At the DFT-PBEsol level, tetragonal NaGaSe₂ (I-42d) shows a volume per atom of 26 Å^3/atom. According to PET-OMat-S (machine-learned potential), cubic MgRhPtAl (F-43m) has a bulk modulus of 155 GPa. At the MACE-MPA-0 (machine-learned potential) level, LiScCuAl (F-43m) shows a volume per atom of 15 Å^3/atom. According to HSE06@PBE, Mg3ZnO4 (P-43m) has a calculated band gap of 4.5 eV. At the DFT (LDA) level, tetragonal NiSi (P4/nmm) shows a lowest optical phonon frequency at Γ (imaginary shown as negative) of 192.4 cm⁻¹. According to rev-vdW-DF2, cubic LaRu (Pm-3m) has a νH of 0.389, a longitudinal sound speed in the polycrystalline material of 3.828 km s⁻¹, a polycrystalline transverse sound velocity of 1.630 km s⁻¹ and a Debye temperature derived from elastic moduli of 195.6 K. At the PET-OMAD-S (machine-learned potential) level, InGaAl2Sb4 (Amm2) (remark: without LO-TO splitting) shows a highest Γ-point phonon frequency of 314 cm⁻¹. At the DD-r2SCANH level, SrMg2H6 (P4/mmm) (at 4 GPa) shows a calculated minimum direct band gap of 4.964 eV. At the HISS level, rhombohedral La₂CoNiO₆ (R-3) (remark: doubtful: the k-points may have missed a band edge, or a crossing of bands) shows a calculated band gap of 2.4 eV. At the DFT-HSE06 level, zinc blende AlAs (F-43m) (under biaxial strain of +1% in the (111) plane, other dimensions fixed) shows a calculated minimum direct band gap of 2.658 eV. In experiments on unstrained AlAs (cubic, F-43m), the smallest direct gap is 2.95 eV. At the DFT-r2SCAN level, ScVO4 (P2/c) (remark: doubtful) shows a mh* (harmonic average over directions) of 1.452 m₀. At the WC level, trigonal Cd₃Mg₃S₅Te (P3m1) (remark: doubtful: the gap is so narrow that the bands may be crossed or inverted) shows a calculated band gap of 0.1 eV. According to DFT-r2SCAN, In4S4TeSe (Imm2) has a first-shell Se bond distance (max.) of 2.535 angstrom. According to DFT-PBEsol, Ag2InGaBr4I4 (P1) has a ΔEf of -0.7 eV per atom. According to rVV10, triclinic GeC₂N₂S₂ (P-1) has a Hill-averaged shear modulus GH of 5.73 GPa, a Young's modulus E in the Hill approximation of 15.08 GPa and a νH of 0.317. At the HSE12s level, LaCoSi2 (Cmcm) shows a calculated band gap of 0.0 eV.